Calculated properties

At the DFT (r2SCAN) level, Rh2CoSi in Fm-3m shows an atomic volume of 12.6 Å³/atom.
At the r2SCAN+rVV10 level, CsGa3Th3Te3 in C2/m shows an atomic volume of 33.0 Å³/atom.